{"formula": "first transition state in the aqueous cleavage of the Si-O bond of Si(CH3)2-O in the ring Si(CH3)2O(SiH2O) (a cluster model of a low-k organosilicate) by HF2⁻", "case": "3 further explicit waters, etchant at 1 mol/L, associative path; at this point: Si-F forms and H transfer", "xc": "B3LYP-D4/C-PCM", "length of the Si–O bond to the leaving group [Å]": 1.720, "magnitude of the imaginary frequency ν‡ [cm-1]": 75, "internuclear distance of the nascent Si–F bond [Å]": 2.552, "forming bond–leaving group bond angle [deg]": 79}
{"formula": "the fourth intermediate in the aqueous cleavage of the Si-O bond of SiF3-OAl(OH)2(H2O) (a cluster model of a silicate of Al) by H3PO4", "case": "3 further explicit waters, etchant at 1 mol/L, associative path; at this point: adduct", "xc": "B3LYP-D4/C-PCM", "length of the Si–O bond to the leaving group [Å]": 1.810}